Relaxed structures from a DFT study of Ti on W's site in free-standing monolayer WSe2 (2H) under 2% biaxial compression

They can include metastable forms and reference structures, such as a clean host or a free molecule. Learned potentials proposed many of the starting structures, and made any amorphous part.

A slab (Se72TiW35, charge +1, net moment 1 μB), relaxed in HSE06:
108
Lattice="19.3288 0 0 -9.6644 16.7392 0 0 0 19" pbc="T T F"
Se 0.001 1.887 7.841
Se 3.219 1.858 7.828
Se 6.447 1.86 7.814
Se 9.664 1.861 7.81
Se 12.882 1.86 7.814
Se 16.111 1.857 7.828
Se 8.055 4.65 7.814
Se -1.615 4.681 7.795
Se 1.615 4.681 7.795
Se 4.835 4.654 7.813
Se 11.274 4.65 7.814
Se 14.494 4.654 7.813
Se -3.224 7.446 7.813
Se 0 7.448 7.816
Se 3.224 7.446 7.814
Se 6.444 7.438 7.81
Se 9.664 7.438 7.814
Se 12.884 7.439 7.81
Se -4.829 10.224 7.814
Se -1.608 10.231 7.81
Se 1.609 10.231 7.81
Se 4.829 10.224 7.814
Se 8.051 10.225 7.813
Se 11.277 10.225 7.813
Se -6.418 13 7.793
Se -3.214 13.015 7.817
Se 0 13.017 7.81
Se 3.215 13.015 7.817
Se 6.418 13 7.793
Se 9.665 13.023 7.829
Se -8.031 15.795 7.84
Se -4.803 15.797 7.794
Se -1.604 15.809 7.813
Se 1.604 15.809 7.813
Se 4.804 15.797 7.794
Se 8.031 15.795 7.84
W 9.664 0.005 9.5
W 4.839 2.795 9.5
W 8.057 2.788 9.5
W 11.272 2.788 9.5
W 14.491 2.794 9.5
W -1.623 2.859 9.5
W 1.623 2.86 9.5
W -3.221 5.585 9.5
W 0 5.582 9.5
W 3.221 5.585 9.5
W 6.443 5.583 9.5
W 9.664 5.579 9.5
W 12.886 5.584 9.5
W -1.614 8.377 9.5
W 1.614 8.377 9.5
W 4.837 8.367 9.5
W 8.05 8.367 9.5
W 11.279 8.367 9.5
W 14.492 8.367 9.5
W -6.438 11.158 9.5
W -3.217 11.153 9.5
W 0 11.159 9.5
W 3.217 11.153 9.5
W 6.438 11.158 9.5
W 9.664 11.151 9.5
W -7.996 13.899 9.5
W -4.833 13.949 9.5
W -1.602 13.949 9.5
W 1.603 13.949 9.5
W 4.833 13.948 9.5
W 7.997 13.9 9.5
Ti -9.663 16.735 9.5
W -6.371 16.716 9.5
W -3.218 16.735 9.5
W 3.218 16.735 9.5
W 6.373 16.716 9.5
Se 0 1.887 11.159
Se 3.219 1.858 11.172
Se 6.447 1.86 11.186
Se 9.664 1.861 11.19
Se 12.882 1.86 11.186
Se 16.111 1.858 11.172
Se -1.615 4.681 11.205
Se 1.615 4.681 11.205
Se 4.835 4.654 11.187
Se 8.055 4.65 11.186
Se 11.274 4.65 11.185
Se 14.494 4.654 11.187
Se -3.224 7.446 11.186
Se 0 7.448 11.183
Se 3.224 7.446 11.186
Se 6.444 7.438 11.19
Se 9.664 7.438 11.185
Se 12.884 7.439 11.19
Se -4.829 10.224 11.186
Se -1.608 10.231 11.19
Se 1.609 10.231 11.19
Se 4.829 10.224 11.186
Se 8.051 10.225 11.187
Se 11.277 10.225 11.187
Se -6.418 13 11.207
Se -3.214 13.015 11.183
Se 0 13.017 11.19
Se 3.215 13.015 11.183
Se 6.418 13 11.206
Se 9.665 13.022 11.171
Se -8.03 15.795 11.16
Se -4.803 15.797 11.206
Se -1.604 15.809 11.187
Se 1.604 15.809 11.186
Se 4.804 15.797 11.206
Se 8.032 15.795 11.16

A slab (Se72TiW35, net moment 2 μB), relaxed in HSE06:
108
Lattice="19.3288 0 0 -9.6644 16.7392 0 0 0 19" pbc="T T F"
Se 3.214 1.852 7.833
Se 6.445 1.859 7.814
Se 9.664 1.859 7.812
Se 12.884 1.859 7.814
Se 16.115 1.852 7.832
Se 8.054 4.649 7.816
Se 11.275 4.649 7.816
Se -1.614 4.681 7.796
Se 1.614 4.682 7.796
Se 4.832 4.651 7.815
Se 14.497 4.651 7.815
Se -3.225 7.447 7.814
Se 0 7.45 7.817
Se 3.225 7.447 7.814
Se 6.444 7.439 7.813
Se 9.665 7.437 7.813
Se 12.885 7.439 7.813
Se -4.83 10.227 7.811
Se -1.61 10.232 7.812
Se 1.61 10.232 7.812
Se 4.83 10.227 7.811
Se 8.052 10.224 7.816
Se 11.277 10.224 7.816
Se -6.44 13.012 7.816
Se -3.218 13.014 7.815
Se 0 13.018 7.812
Se 3.219 13.014 7.815
Se 6.44 13.011 7.816
Se 9.665 13.007 7.806
Se -8.035 15.799 7.823
Se -4.807 15.796 7.796
Se -1.606 15.807 7.816
Se 1.606 15.807 7.816
Se 4.807 15.796 7.796
Se 8.036 15.799 7.823
Se 0 1.877 7.855
W 9.665 0.002 9.5
W 4.838 2.791 9.5
W 8.056 2.787 9.5
W 11.273 2.787 9.5
W 14.491 2.791 9.5
W -1.62 2.862 9.5
W 1.619 2.863 9.5
W -3.22 5.587 9.5
W 0 5.586 9.5
W 3.22 5.587 9.5
W 6.441 5.581 9.5
W 9.664 5.579 9.5
W 12.888 5.581 9.5
W -4.835 8.372 9.5
W -1.613 8.376 9.5
W 1.613 8.376 9.5
W 4.835 8.372 9.5
W 8.054 8.364 9.5
W 11.275 8.364 9.5
W -6.434 11.151 9.5
W -3.221 11.154 9.5
W 0 11.16 9.5
W 3.221 11.154 9.5
W 6.435 11.151 9.5
W 9.664 11.155 9.5
W -1.607 13.945 9.5
W 1.607 13.945 9.5
W 8.063 13.92 9.5
W 11.267 13.92 9.5
W -4.825 13.951 9.5
W 4.825 13.951 9.5
W -6.386 16.704 9.5
W -3.219 16.736 9.5
W 3.219 16.736 9.5
W 6.387 16.704 9.5
Ti 9.665 16.674 9.5
Se 0 1.878 11.145
Se 3.214 1.852 11.168
Se 6.445 1.859 11.186
Se 9.665 1.859 11.188
Se 12.884 1.859 11.186
Se 16.115 1.852 11.168
Se 8.054 4.649 11.184
Se 11.275 4.649 11.184
Se -1.614 4.681 11.204
Se 1.614 4.682 11.204
Se 4.832 4.651 11.186
Se 14.497 4.651 11.185
Se -3.225 7.447 11.186
Se 0 7.45 11.183
Se 3.225 7.447 11.186
Se 6.444 7.439 11.187
Se 9.665 7.437 11.187
Se 12.885 7.439 11.187
Se -4.83 10.227 11.189
Se -1.61 10.232 11.188
Se 1.61 10.232 11.188
Se 4.83 10.227 11.189
Se 8.052 10.224 11.184
Se 11.277 10.224 11.184
Se -6.44 13.011 11.184
Se -3.218 13.014 11.185
Se 0 13.017 11.188
Se 3.219 13.014 11.185
Se 6.44 13.011 11.184
Se 9.664 13.007 11.194
Se -8.035 15.799 11.177
Se -4.807 15.796 11.204
Se -1.606 15.807 11.185
Se 1.606 15.807 11.185
Se 4.807 15.796 11.204
Se 8.036 15.799 11.177

A slab (Se72TiW35), relaxed in HSE06:
108
Lattice="19.3288 0 0 -9.6644 16.7392 0 0 0 19" pbc="T T F"
Se 3.24 1.864 7.805
Se 6.452 1.861 7.814
Se 9.667 1.859 7.813
Se 12.891 1.856 7.814
Se 11.279 4.647 7.817
Se 14.502 4.646 7.814
Se -1.61 4.693 7.782
Se 1.616 4.661 7.817
Se 4.836 4.655 7.817
Se 8.057 4.65 7.813
Se -3.224 7.448 7.819
Se 3.223 7.446 7.809
Se 6.444 7.439 7.815
Se 9.666 7.436 7.813
Se 12.888 7.438 7.812
Se 0.003 7.45 7.816
Se -4.833 10.233 7.812
Se -1.614 10.235 7.812
Se 1.607 10.232 7.814
Se 4.827 10.225 7.809
Se 8.051 10.224 7.816
Se 11.278 10.221 7.813
Se -6.452 13.02 7.82
Se -3.227 13.023 7.814
Se -0.007 13.019 7.812
Se 3.214 13.011 7.815
Se 6.436 13.01 7.817
Se 9.671 13.001 7.804
Se -8.054 15.81 7.776
Se -4.837 15.816 7.82
Se -1.614 15.808 7.813
Se 1.602 15.807 7.819
Se 4.795 15.787 7.782
Se 16.14 1.841 7.851
Se 0.006 1.876 7.852
Se 8.043 15.797 7.851
W 3.213 0.023 9.5
W 6.448 0.002 9.5
W 9.657 0.002 9.5
W 1.66 2.799 9.5
W 4.841 2.789 9.5
W 8.061 2.792 9.5
W 11.279 2.782 9.5
W 14.499 2.788 9.5
W -1.582 2.893 9.5
W -3.214 5.578 9.5
W -0.013 5.588 9.5
W 3.224 5.596 9.5
W 6.448 5.58 9.5
W 9.666 5.578 9.5
W 12.894 5.58 9.5
W -1.609 8.38 9.5
W 1.616 8.375 9.5
W 4.83 8.371 9.5
W 8.056 8.365 9.5
W 11.276 8.362 9.5
W 14.491 8.375 9.5
W 6.43 11.149 9.499
W -3.224 11.162 9.5
W -0.004 11.162 9.5
W 3.22 11.152 9.5
W 9.669 11.152 9.499
W 12.887 11.154 9.5
W -1.614 13.95 9.5
W 1.602 13.943 9.5
W 8.071 13.902 9.5
W 11.251 13.945 9.5
W -4.835 13.951 9.5
W 4.818 13.956 9.5
Ti -9.562 16.68 9.5
W 3.226 16.734 9.5
W 6.368 16.663 9.5
Se 16.14 1.841 11.148
Se 0.005 1.876 11.148
Se 8.043 15.796 11.148
Se 3.24 1.864 11.196
Se 6.452 1.862 11.187
Se 9.667 1.859 11.188
Se 12.892 1.856 11.186
Se 11.279 4.647 11.182
Se 14.502 4.646 11.185
Se -1.61 4.693 11.217
Se 1.616 4.661 11.183
Se 4.836 4.655 11.183
Se 8.057 4.65 11.187
Se -3.224 7.448 11.181
Se 3.223 7.446 11.19
Se 6.444 7.439 11.185
Se 9.666 7.436 11.187
Se 12.887 7.438 11.187
Se 0.003 7.45 11.184
Se -4.833 10.233 11.187
Se -1.614 10.235 11.188
Se 1.607 10.232 11.186
Se 4.828 10.225 11.19
Se 8.051 10.224 11.183
Se 11.278 10.221 11.186
Se -6.452 13.02 11.18
Se -3.227 13.022 11.186
Se -0.006 13.019 11.188
Se 3.214 13.011 11.184
Se 6.436 13.01 11.182
Se 9.671 13.001 11.195
Se -8.055 15.81 11.224
Se -4.837 15.816 11.18
Se -1.614 15.808 11.188
Se 1.603 15.807 11.181
Se 4.795 15.787 11.217

A slab (Se72TiW35), relaxed in HSE06:
108
Lattice="19.3288 0 0 -9.6644 16.7392 0 0 0 19" pbc="T T F"
Se 3.214 1.852 7.834
Se 6.446 1.858 7.813
Se 9.665 1.859 7.812
Se 12.883 1.858 7.813
Se 16.114 1.852 7.834
Se 8.054 4.649 7.816
Se 11.275 4.649 7.816
Se -1.613 4.68 7.794
Se 1.613 4.68 7.793
Se 4.832 4.651 7.815
Se 14.497 4.65 7.816
Se -3.225 7.446 7.815
Se 0 7.448 7.818
Se 3.225 7.446 7.815
Se 6.444 7.439 7.813
Se 9.665 7.437 7.813
Se 12.885 7.439 7.813
Se -4.83 10.228 7.811
Se -1.61 10.231 7.812
Se 1.61 10.231 7.813
Se 4.83 10.228 7.811
Se 8.052 10.224 7.816
Se 11.277 10.224 7.816
Se -6.441 13.013 7.818
Se -3.219 13.014 7.815
Se 0 13.017 7.812
Se 3.219 13.014 7.815
Se 6.441 13.013 7.818
Se 9.664 13.007 7.805
Se -8.038 15.801 7.822
Se -4.807 15.797 7.796
Se -1.606 15.807 7.816
Se 1.607 15.807 7.816
Se 4.808 15.797 7.797
Se 8.037 15.801 7.821
Se 0 1.874 7.853
W 9.665 0.002 9.5
W 4.84 2.79 9.5
W 8.056 2.786 9.5
W 11.274 2.787 9.5
W 14.489 2.789 9.5
W -1.623 2.865 9.5
W 1.622 2.866 9.5
W -3.218 5.585 9.5
W 0 5.582 9.5
W 3.218 5.585 9.5
W 6.441 5.581 9.5
W 9.665 5.579 9.5
W 12.888 5.581 9.5
W -4.835 8.372 9.5
W -1.614 8.376 9.5
W 1.614 8.376 9.5
W 4.835 8.372 9.5
W 8.054 8.365 9.5
W 11.275 8.365 9.5
W -6.435 11.151 9.5
W -3.221 11.154 9.5
W 0 11.16 9.5
W 3.221 11.154 9.5
W 6.435 11.151 9.5
W 9.664 11.156 9.5
W -1.607 13.944 9.5
W 1.607 13.945 9.5
W 8.066 13.922 9.5
W 11.262 13.921 9.5
W -4.824 13.953 9.5
W 4.824 13.953 9.5
W -6.389 16.702 9.5
W -3.22 16.737 9.5
W 3.22 16.737 9.5
W 6.39 16.702 9.5
Ti 9.665 16.679 9.5
Se 0 1.874 11.148
Se 3.214 1.852 11.166
Se 6.446 1.858 11.187
Se 9.664 1.859 11.188
Se 12.883 1.858 11.187
Se 16.115 1.852 11.167
Se 8.054 4.649 11.184
Se 11.275 4.649 11.184
Se -1.613 4.68 11.207
Se 1.613 4.68 11.207
Se 4.832 4.651 11.185
Se 14.497 4.651 11.185
Se -3.225 7.446 11.186
Se 0 7.448 11.182
Se 3.225 7.446 11.185
Se 6.444 7.439 11.187
Se 9.665 7.437 11.187
Se 12.885 7.439 11.187
Se -4.83 10.228 11.189
Se -1.61 10.231 11.188
Se 1.61 10.231 11.188
Se 4.83 10.227 11.189
Se 8.052 10.224 11.184
Se 11.277 10.224 11.184
Se -6.441 13.013 11.183
Se -3.219 13.014 11.185
Se 0 13.017 11.188
Se 3.219 13.014 11.185
Se 6.441 13.013 11.183
Se 9.664 13.007 11.195
Se -8.037 15.801 11.178
Se -4.807 15.797 11.204
Se -1.607 15.807 11.184
Se 1.607 15.807 11.184
Se 4.808 15.797 11.204
Se 8.038 15.801 11.179

A slab (Se72TiW35, charge +2, net moment 2 μB), relaxed in HSE06:
108
Lattice="19.3288 0 0 -9.6644 16.7392 0 0 0 19" pbc="T T F"
Se -0.001 1.89 7.843
Se 3.218 1.859 7.828
Se 6.449 1.859 7.813
Se 9.663 1.86 7.808
Se 12.882 1.861 7.813
Se 16.116 1.854 7.828
Se 11.275 4.649 7.813
Se -1.615 4.686 7.791
Se 1.617 4.683 7.792
Se 4.835 4.652 7.812
Se 8.055 4.651 7.813
Se 14.493 4.652 7.813
Se -3.223 7.445 7.813
Se -0.001 7.448 7.816
Se 3.225 7.447 7.813
Se 6.446 7.437 7.808
Se 9.663 7.438 7.813
Se 12.885 7.44 7.808
Se -4.829 10.223 7.812
Se -1.608 10.232 7.808
Se 1.61 10.23 7.808
Se 4.828 10.222 7.813
Se 8.052 10.226 7.812
Se 11.278 10.224 7.813
Se -6.417 12.999 7.793
Se -3.212 13.014 7.816
Se -0.001 13.015 7.808
Se 3.214 13.015 7.816
Se 6.417 12.997 7.792
Se 9.663 13.023 7.828
Se -8.026 15.793 7.839
Se -4.802 15.796 7.793
Se -1.604 15.81 7.812
Se 1.605 15.808 7.813
Se 4.798 15.794 7.791
Se 8.026 15.794 7.842
W 9.666 0.004 9.5
W 12.883 -0.002 9.5
W 4.841 2.793 9.5
W 8.058 2.79 9.5
W 11.269 2.786 9.5
W 14.496 2.79 9.5
W -1.623 2.871 9.5
W 1.623 2.865 9.5
W -3.222 5.583 9.5
W 0.002 5.579 9.5
W 3.222 5.586 9.5
W 6.441 5.582 9.5
W 9.666 5.578 9.5
W 12.886 5.587 9.5
W -1.614 8.38 9.5
W 1.613 8.377 9.5
W 4.84 8.365 9.5
W 8.051 8.37 9.5
W 11.277 8.365 9.5
W 14.493 8.366 9.5
W 9.665 11.15 9.5
W -6.437 11.159 9.5
W -3.218 11.151 9.5
W 0.002 11.158 9.5
W 3.216 11.154 9.5
W 6.438 11.155 9.5
W -7.998 13.901 9.5
W -4.83 13.947 9.5
W 1.6 13.946 9.5
W 4.834 13.948 9.5
W 7.995 13.901 9.5
W -1.601 13.95 9.5
Ti -9.657 16.734 9.5
W -6.373 16.714 9.5
W -3.218 16.734 9.5
W 6.366 16.709 9.5
Se -0.001 1.89 11.157
Se 3.217 1.859 11.172
Se 6.449 1.859 11.187
Se 9.663 1.86 11.192
Se 12.882 1.861 11.187
Se 16.116 1.855 11.172
Se 11.275 4.649 11.187
Se -1.615 4.686 11.209
Se 1.617 4.683 11.208
Se 4.834 4.652 11.189
Se 8.055 4.651 11.187
Se 14.493 4.652 11.187
Se -3.223 7.445 11.187
Se -0.001 7.448 11.184
Se 3.225 7.447 11.187
Se 6.446 7.438 11.192
Se 9.664 7.438 11.187
Se 12.885 7.44 11.192
Se -4.829 10.223 11.188
Se -1.608 10.232 11.192
Se 1.61 10.23 11.192
Se 4.828 10.222 11.187
Se 8.052 10.226 11.189
Se 11.278 10.224 11.187
Se -6.417 12.999 11.207
Se -3.212 13.014 11.184
Se -0.001 13.015 11.192
Se 3.214 13.015 11.184
Se 6.417 12.997 11.208
Se 9.663 13.023 11.172
Se -8.026 15.793 11.161
Se -4.802 15.796 11.207
Se -1.604 15.809 11.188
Se 1.605 15.808 11.187
Se 4.798 15.794 11.209
Se 8.026 15.794 11.158

A slab (Se72TiW35, charge -1, net moment 1 μB), relaxed in r2SCAN+rVV10:
108
Lattice="19.3992 0 0 -9.6996 16.8002 0 0 0 19" pbc="T T F"
Se 0.003 1.876 7.831
Se 3.24 1.867 7.809
Se 6.47 1.866 7.812
Se 9.701 1.865 7.811
Se 12.936 1.863 7.811
Se 16.185 1.855 7.836
Se -1.615 4.692 7.791
Se 1.619 4.674 7.809
Se 4.85 4.668 7.814
Se 8.084 4.666 7.812
Se 11.319 4.665 7.814
Se 14.554 4.665 7.811
Se -3.233 7.472 7.813
Se 0.003 7.473 7.812
Se 3.234 7.47 7.809
Se 6.467 7.466 7.812
Se 9.701 7.465 7.811
Se 12.935 7.466 7.811
Se -4.848 10.268 7.81
Se -1.617 10.269 7.809
Se 1.615 10.268 7.81
Se 4.847 10.264 7.808
Se 8.082 10.265 7.813
Se 11.319 10.264 7.811
Se -6.467 13.066 7.812
Se -3.234 13.067 7.811
Se -0.002 13.065 7.809
Se 3.229 13.061 7.812
Se 6.461 13.06 7.81
Se 9.703 13.06 7.808
Se -8.079 15.864 7.798
Se -4.849 15.867 7.812
Se -1.617 15.864 7.81
Se 1.612 15.864 7.813
Se 4.828 15.852 7.791
Se 8.075 15.859 7.831
W 3.242 0.007 9.5
W 9.696 -0.001 9.5
W 1.644 2.817 9.5
W 4.854 2.799 9.5
W 8.086 2.799 9.5
W 11.319 2.795 9.5
W 14.549 2.8 9.5
W -1.603 2.868 9.5
W -3.227 5.602 9.5
W -0.005 5.606 9.5
W 3.232 5.611 9.5
W 6.468 5.601 9.5
W 9.701 5.599 9.5
W 12.938 5.6 9.5
W -4.85 8.403 9.5
W -1.615 8.406 9.5
W 1.62 8.404 9.5
W 4.848 8.401 9.5
W 8.083 8.397 9.5
W 11.318 8.397 9.5
W -6.461 11.197 9.5
W -3.231 11.2 9.5
W -0.001 11.201 9.5
W 3.231 11.195 9.5
W 6.456 11.195 9.5
W 9.703 11.196 9.5
W -4.847 13.999 9.5
W -1.616 13.998 9.5
W 1.612 13.995 9.5
W 4.842 14.002 9.5
W 8.084 13.968 9.5
W 11.313 13.988 9.5
Ti -9.653 16.773 9.5
W -3.228 16.797 9.5
W 3.234 16.794 9.5
W 6.415 16.754 9.5
Se 0.002 1.876 11.169
Se 3.24 1.867 11.191
Se 6.47 1.866 11.189
Se 9.701 1.865 11.189
Se 12.936 1.863 11.189
Se 16.185 1.855 11.164
Se -1.615 4.692 11.209
Se 1.619 4.674 11.191
Se 4.85 4.668 11.187
Se 8.084 4.666 11.189
Se 11.319 4.665 11.186
Se 14.554 4.665 11.188
Se -3.233 7.472 11.187
Se 0.003 7.473 11.188
Se 3.234 7.47 11.192
Se 6.467 7.466 11.188
Se 9.701 7.465 11.189
Se 12.935 7.466 11.189
Se -4.848 10.268 11.19
Se -1.617 10.269 11.191
Se 1.615 10.268 11.19
Se 4.847 10.264 11.191
Se 8.082 10.265 11.187
Se 11.319 10.264 11.188
Se -6.467 13.066 11.188
Se -3.233 13.067 11.189
Se -0.002 13.065 11.19
Se 3.229 13.061 11.188
Se 6.461 13.061 11.19
Se 9.702 13.06 11.192
Se -8.079 15.864 11.202
Se -4.849 15.867 11.189
Se -1.617 15.864 11.19
Se 1.612 15.864 11.187
Se 4.828 15.852 11.208
Se 8.076 15.859 11.169

A slab (Se72TiW35, charge -1, net moment 1 μB), relaxed in HSE06:
108
Lattice="19.3288 0 0 -9.6644 16.7392 0 0 0 19" pbc="T T F"
Se 16.126 1.849 7.841
Se 0.003 1.87 7.839
Se 3.229 1.86 7.812
Se 6.447 1.859 7.815
Se 9.666 1.859 7.814
Se 12.889 1.857 7.815
Se 8.055 4.649 7.815
Se 11.278 4.648 7.817
Se 14.501 4.648 7.815
Se -1.61 4.678 7.794
Se 1.613 4.657 7.813
Se 4.833 4.652 7.817
Se -3.222 7.446 7.817
Se 0.003 7.447 7.816
Se 3.222 7.443 7.812
Se 6.443 7.44 7.815
Se 9.665 7.439 7.815
Se 12.887 7.439 7.814
Se -4.831 10.232 7.814
Se -1.611 10.232 7.813
Se 1.609 10.231 7.814
Se 4.829 10.227 7.812
Se 8.052 10.228 7.817
Se 11.277 10.227 7.815
Se -6.444 13.019 7.815
Se -3.223 13.02 7.815
Se -0.003 13.018 7.813
Se 3.217 13.014 7.816
Se 6.438 13.014 7.814
Se 9.668 13.012 7.812
Se -8.049 15.806 7.801
Se -4.832 15.81 7.815
Se -1.612 15.807 7.814
Se 1.605 15.807 7.817
Se 4.808 15.794 7.795
Se 8.046 15.802 7.839
W 3.232 0.01 9.5
W 9.661 -0.001 9.5
W 1.641 2.806 9.5
W 4.837 2.79 9.5
W 8.057 2.79 9.5
W 11.277 2.785 9.5
W 14.495 2.791 9.5
W -1.598 2.862 9.5
W -3.217 5.584 9.5
W -0.006 5.587 9.5
W 3.221 5.591 9.5
W 6.445 5.581 9.5
W 9.666 5.579 9.5
W 12.891 5.58 9.5
W -4.833 8.373 9.5
W -1.609 8.376 9.5
W 1.614 8.374 9.5
W 4.83 8.371 9.5
W 8.054 8.367 9.5
W 11.277 8.366 9.5
W -6.438 11.157 9.5
W -3.22 11.16 9.5
W -0.002 11.16 9.5
W 3.219 11.155 9.5
W 6.433 11.154 9.5
W 9.667 11.155 9.5
W -4.832 13.949 9.5
W -1.61 13.948 9.5
W 1.606 13.945 9.5
W 8.056 13.915 9.5
W 11.272 13.935 9.5
W 4.823 13.951 9.5
Ti -9.609 16.707 9.5
W -3.217 16.737 9.5
W 3.22 16.733 9.5
W 6.387 16.692 9.5
Se 16.126 1.849 11.16
Se 0.003 1.87 11.161
Se 3.229 1.86 11.188
Se 6.447 1.859 11.184
Se 9.666 1.859 11.185
Se 12.889 1.857 11.185
Se 8.055 4.649 11.185
Se 11.278 4.648 11.183
Se 14.501 4.649 11.185
Se -1.609 4.679 11.205
Se 1.613 4.657 11.186
Se 4.833 4.652 11.183
Se -3.222 7.446 11.183
Se 0.003 7.447 11.184
Se 3.222 7.443 11.187
Se 6.443 7.439 11.184
Se 9.665 7.439 11.185
Se 12.888 7.439 11.185
Se -4.831 10.231 11.186
Se -1.611 10.232 11.187
Se 1.608 10.231 11.186
Se 4.829 10.227 11.188
Se 8.052 10.228 11.183
Se 11.277 10.226 11.184
Se -6.444 13.019 11.185
Se -3.223 13.02 11.185
Se -0.003 13.018 11.187
Se 3.217 13.013 11.184
Se 6.438 13.013 11.186
Se 9.668 13.012 11.188
Se -8.049 15.806 11.199
Se -4.832 15.811 11.185
Se -1.612 15.807 11.186
Se 1.605 15.807 11.183
Se 4.808 15.794 11.206
Se 8.047 15.802 11.162

A slab (Se72TiW35, charge -2), relaxed in r2SCAN+rVV10:
108
Lattice="19.3992 0 0 -9.6996 16.8002 0 0 0 19" pbc="T T F"
Se 0.001 1.87 7.818
Se 3.23 1.864 7.816
Se 6.466 1.864 7.812
Se 9.701 1.864 7.812
Se 12.935 1.863 7.814
Se 16.171 1.863 7.818
Se -1.616 4.672 7.806
Se 1.615 4.672 7.806
Se 4.847 4.666 7.812
Se 8.082 4.666 7.812
Se 11.318 4.666 7.813
Se 14.552 4.666 7.813
Se -3.232 7.468 7.811
Se 0 7.469 7.811
Se 3.231 7.468 7.811
Se 6.465 7.468 7.812
Se 9.699 7.468 7.812
Se 12.934 7.468 7.812
Se -4.847 10.267 7.811
Se -1.615 10.267 7.81
Se 1.616 10.267 7.811
Se 4.847 10.267 7.811
Se 8.081 10.27 7.813
Se 11.317 10.27 7.813
Se -6.461 13.065 7.807
Se -3.23 13.065 7.811
Se 0.001 13.064 7.81
Se 3.231 13.065 7.812
Se 6.461 13.065 7.808
Se 9.7 13.072 7.817
Se -8.078 15.865 7.818
Se -4.844 15.862 7.805
Se -1.614 15.863 7.81
Se 1.616 15.864 7.812
Se 4.846 15.862 7.807
Se 8.08 15.865 7.82
Ti 0.001 0 9.5
W -1.623 2.822 9.5
W 1.625 2.821 9.499
W 4.851 2.799 9.499
W 8.084 2.798 9.499
W 11.316 2.798 9.5
W 14.55 2.8 9.501
W -3.229 5.606 9.5
W 0 5.605 9.5
W 3.229 5.605 9.499
W 6.465 5.601 9.499
W 9.7 5.6 9.5
W 12.934 5.601 9.5
W -4.847 8.402 9.5
W -1.616 8.403 9.5
W 1.616 8.403 9.5
W 4.846 8.402 9.5
W 8.081 8.401 9.5
W 11.317 8.401 9.5
W -6.458 11.2 9.5
W -3.23 11.198 9.5
W 0 11.199 9.5
W 3.23 11.198 9.5
W 6.457 11.2 9.501
W 9.699 11.201 9.5
W -8.068 13.983 9.5
W -4.844 13.997 9.499
W -1.613 13.997 9.5
W 1.614 13.997 9.5
W 4.844 13.997 9.501
W 8.069 13.982 9.501
W -6.442 16.795 9.499
W -3.229 16.792 9.499
W 0 16.797 9.5
W 3.23 16.792 9.501
W 6.444 16.795 9.501
Se 0.001 1.87 11.182
Se 3.231 1.864 11.182
Se 6.466 1.864 11.186
Se 9.7 1.864 11.187
Se 12.935 1.864 11.187
Se 16.171 1.864 11.183
Se -1.615 4.672 11.193
Se 1.615 4.671 11.193
Se 4.847 4.666 11.186
Se 8.082 4.666 11.186
Se 11.317 4.666 11.187
Se 14.552 4.667 11.187
Se -3.232 7.469 11.188
Se 0 7.469 11.188
Se 3.231 7.467 11.188
Se 6.465 7.467 11.187
Se 9.699 7.468 11.187
Se 12.934 7.468 11.187
Se -4.847 10.267 11.189
Se -1.615 10.267 11.189
Se 1.615 10.266 11.189
Se 4.847 10.266 11.19
Se 8.081 10.269 11.187
Se 11.317 10.269 11.187
Se -6.46 13.065 11.193
Se -3.23 13.065 11.188
Se 0 13.064 11.189
Se 3.231 13.064 11.189
Se 6.461 13.065 11.194
Se 9.7 13.071 11.185
Se -8.077 15.865 11.182
Se -4.844 15.862 11.194
Se -1.615 15.864 11.189
Se 1.615 15.864 11.189
Se 4.846 15.862 11.195
Se 8.081 15.865 11.182
